DFT-r2SCAN run on Na2AgNiF6 (P2_1/c, No. 14) finished: max. atomic moment = 1.71 μB, μ0M = 0.00 T, absolute spin polarisation at the Fermi level = 0.00 %, energy gain of the FM state over the most stable alternative spin configuration = -57.4 meV per magnetic atom
rev-vdW-DF2 run on NiGaSe2 (I-42d, No. 122) (remark: the magnetic order is undecided) finished: max. atomic moment = 0.37 μB, μ0M = 0.07 T, absolute spin polarisation at the Fermi level = 14 %, energy gain of the FM state over the most stable alternative spin configuration = 5 meV per magnetic atom
DFT-r2SCAN run on Fe11Co5 (Pm-3m, No. 221) finished: max. atomic moment = 2.91 μB, μ0M = 2.45 T, absolute spin polarisation at the Fermi level = 38 %, energy gain of the FM state over the most stable alternative spin configuration = 108 meV per magnetic atom
DFT-r2SCAN run on La2Cr2B3 (Cm, No. 8) finished: max. atomic moment = 2.01 μB, μ0M = 0.00 T, absolute spin polarisation at the Fermi level = 0.00 %, energy gain of the FM state over the most stable alternative spin configuration = -79 meV per magnetic atom
DFT-r2SCAN run on LaCmAu2 (Pmn2_1, No. 31) finished: max. atomic moment = 6.94 μB, μ0M = 0.00 T, absolute spin polarisation at the Fermi level = 0.00 %, energy gain of the FM state over the most stable alternative spin configuration = -38 meV per magnetic atom
r2SCAN+U run on YCu2O4 (C2/c, No. 15) finished: max. atomic moment = 0.64 μB, μ0M = 0.00 T, energy gain of the FM state over the most stable alternative spin configuration = -2.1 meV per magnetic atom
DFT-r2SCAN run on Pd3Ge2O5 (C2/m, No. 12) (remark: the magnetic order is undecided) finished: max. atomic moment = 0.40 μB, μ0M = 0.08 T, absolute spin polarisation at the Fermi level = 39 %, energy gain of the FM state over the most stable alternative spin configuration = 0.0 meV per magnetic atom
r2SCAN+U run on CdFeInTiO6 (Pmn21) finished: max. atomic moment = 3.87 μB, μ0M = 0.00 T, energy gain of the FM state over the most stable alternative spin configuration = -161 meV per magnetic atom
r2SCAN+U run on Mg2Nb2VO8 (C2/c, No. 15) finished: max. atomic moment = 2.16 μB, μ0M = 0.00 T, energy gain of the FM state over the most stable alternative spin configuration = -44 meV per magnetic atom
DFT-r2SCAN run on CoPdGa2 (Fm-3m) finished: max. atomic moment = 1.56 μB, μ0M = 0.00 T, absolute spin polarisation at the Fermi level = 0.00 %, energy gain of the FM state over the most stable alternative spin configuration = -12 meV per magnetic atom
DFT-r2SCAN run on GaRuO4 (Cmmm, No. 65) finished: max. atomic moment = 1.52 μB, energy gain of the FM state over the most stable alternative spin configuration = -29 meV per magnetic atom
DFT-r2SCAN run on Li2NiMo3N6 (P6_3/mcm, No. 193) finished: max. atomic moment = 1.05 μB, μ0M = 0.00 T, absolute spin polarisation at the Fermi level = 0.00 %, energy gain of the FM state over the most stable alternative spin configuration = -23 meV per magnetic atom
DFT-r2SCAN run on YFePdAs2 (P3m1) finished: max. atomic moment = 3.06 μB, μ0M = 0.00 T, absolute spin polarisation at the Fermi level = 0.00 %, energy gain of the FM state over the most stable alternative spin configuration = -133 meV per magnetic atom
DFT-r2SCAN run on Cr2Ge (I4/mmm, No. 139) finished: max. atomic moment = 2.50 μB, μ0M = 0.00 T, energy gain of the FM state over the most stable alternative spin configuration = -208 meV per magnetic atom
r2SCAN+rVV10 run on Ag3RuCl6 (C2/m, No. 12) finished: max. atomic moment = 0.70 μB, μ0M = 0.00 T, energy gain of the FM state over the most stable alternative spin configuration = -5 meV per magnetic atom
DFT-r2SCAN run on Sc3Ge (P2_1/m, No. 11) (remark: the magnetic order is undecided) finished: max. atomic moment = 0.27 μB, μ0M = 0.13 T, absolute spin polarisation at the Fermi level = 24 %